{"formula": "(100) MnP-type NiSi surface", "case": "d_slab = 7.7 Å", "xc": "PBE", "N(E) within ~0.2 eV of E_F [states/eV per atom]": 0.554}
{"formula": "dhcp Al", "sg": "P63/mmc", "case": "(0001) surface, 7.1 Å film", "xc": "PBEsol+D3(BJ)", "N(E) within ~0.2 eV of E_F [states/eV per atom]": 0.385}
{"formula": "(110) NaCl-type HfC surface", "case": "d_slab = 13.0 Å", "xc": "LDA", "N(E) within ~0.2 eV of E_F [states/eV per atom]": 0.319}
{"formula": "CoGa", "case": "(110) surface slab, slab thickness of about 12 Å", "xc": "PBE", "N(E) within ~0.2 eV of E_F [states/eV per atom]": 0.599}
{"formula": "(001) rock-salt TiN surface", "sg": "Fm-3m", "case": "d_slab = 8.5 Å", "xc": "PBEsol", "N(E) within ~0.2 eV of E_F [states/eV per atom]": 0.565}
{"formula": "(111) Pt3Hg surface", "sg": "Pm-3m", "case": "d_slab = 9.2 Å", "xc": "optB88-vdW", "N(E) within ~0.2 eV of E_F [states/eV per atom]": 1.073}
{"formula": "Pd4ZnAl", "sg": "Pmn21", "case": "(100) surface, 8.1 Å film", "xc": "PBE", "N(E) within ~0.2 eV of E_F [states/eV per atom]": 0.377}
{"formula": "AlSb", "sg": "R-3m", "case": "sheet, 2 layers", "xc": "PBE+D3(BJ)", "N(E) within ~0.2 eV of E_F [states/eV per atom]": 0.455}
{"formula": "ordered InP0.5Sb0.5", "sg": "R-3m", "xc": "PBE+D4", "N(E) within ~0.2 eV of E_F [states/eV per atom]": 0.483, "mean Fermi velocity ⟨v_F⟩ [10⁵ m/s]": 7.970}
{"formula": "(0001) hcp Sc surface", "sg": "P63/mmc", "case": "d_slab = 5.2 Å", "xc": "LDA", "N(E) within ~0.2 eV of E_F [states/eV per atom]": 2.955}
{"formula": "CrNi3", "sg": "P-6m2", "xc": "r2SCAN", "N(E) within ~0.2 eV of E_F [states/eV per atom]": 1.166, "mean Fermi velocity ⟨v_F⟩ [10⁵ m/s]": 2.884, "spin polarization near the Fermi level [%]": -35.79, "max. atomic spin moment m_s [Bohr magnetons]": 0.700}
{"formula": "(110) NbWCr2N2 surface", "sg": "P4mm", "case": "d_slab = 8.5 Å", "xc": "LDA", "remark": "doubtful", "N(E) within ~0.2 eV of E_F [states/eV per atom]": 0.694}
{"formula": "TiNbO4", "sg": "Cmmm", "case": "(010) surface, 13.5 Å film", "xc": "PBE+U", "N(E) within ~0.2 eV of E_F [states/eV per atom]": 0.496}
{"formula": "IrTe2", "sg": "C2/m", "case": "(010) surface, 8.0 Å film", "xc": "RPBE", "N(E) within ~0.2 eV of E_F [states/eV per atom]": 0.466}
{"formula": "InBi", "case": "(100) film, about 12 Å thick, with Sb for the outermost Bi", "xc": "LDA", "N(E) within ~0.2 eV of E_F [states/eV per atom]": 0.461}
{"formula": "(11-20) TiMoC2 surface", "sg": "R-3m", "case": "d_slab = 4.5 Å", "xc": "WC", "N(E) within ~0.2 eV of E_F [states/eV per atom]": 0.411}